Computed values

Cu3 Pd13 (#38), neutral copper vacancy (V(Cu)) (next to 1 Cu and 11 Pd), 32-atom supercell by r2SCAN+D3(BJ) => electronic density of states near the Fermi level (within about 0.4 eV) 1.384 states/eV per atom
Ba4 Mg3 (#65) by DFT (PBEsol) => electronic density of states near the Fermi level (within about 0.4 eV) 1.286 states/eV per atom
Mn3Ga (P21/m), Pb substituting for Ga, 1 in 8 by r2SCAN meta-GGA (remark: doubtful: the cell isn't fully relaxed) => electronic density of states near the Fermi level (within about 0.4 eV) 0.722 states/eV per atom, DOS spin polarization near E_F 2.52 %, total spin magnetic moment of the cell 0.142 μ_B, largest local magnetic moment (spin contribution) 3.915 μ_B
Ca5 H1 Sn3 (#69), neutral calcium vacancy (V(Ca)) (4-fold site), 36-atom supercell by DFT (PBEsol) => electronic density of states near the Fermi level (within about 0.4 eV) 0.492 states/eV per atom
Ti2In5 (P4/mbm), Hf substituting for Ti, 1 in 8 by DFT (PBEsol) => electronic density of states near the Fermi level (within about 0.4 eV) 0.654 states/eV per atom
LaCoNiAs2 (Cmme), Ga substituting for As (4-fold site), 1 in 12 by r2SCAN-L => electronic density of states near the Fermi level (within about 0.4 eV) 0.692 states/eV per atom
Ba4 Ir1 S6 (#167) by AM05 (remark: doubtful: the average over energy may be far from the value at the Fermi level itself, and can even change the other way) => electronic density of states near the Fermi level (within about 0.4 eV) 0.575 states/eV per atom
L10 PdCd by DFT (PBEsol) => electronic density of states near the Fermi level (within about 0.4 eV) 0.281 states/eV per atom